Computed values

MgAl₂Se₄ (magnesium aluminum selenide) in R3̄m, No. 166 | BEEF-vdW | ΔEf: -0.97 eV per atom
ScNbRu₄ intermetallic in F4̄3m, No. 216 | vdW-DF-cx | ΔEf: -0.15 eV per atom
Mo₄C (molybdenum carbide) in I4₁/amd, No. 141 | HSE06 (remark: doubtful: it includes the strain energy of another functional's geometry) | ΔEf: 0.31 eV per atom
Rb₂AgCuTe₂ (rubidium silver copper telluride) in P6̄m2, No. 187 | PET-MAD-S 1.6+D3(BJ) (machine-learned potential) | ΔEf: -0.71 eV per atom
YSc3Ag4 in Im-3m | LDA (remark: doubtful: it includes the strain energy of another functional's geometry) | ΔEf: -0.31 eV per atom
InGa₂Al₂P₅ (indium gallium aluminum phosphide) in I4̄m2, No. 119 | r2SCAN | ΔEf: -0.56 eV per atom
La2CCl in R-3m | BEEF-vdW | ΔEf: -1.14 eV per atom
LuTaC2 in R-3m | PET-OMat-S (machine-learned potential) | ΔEf: -0.66 eV per atom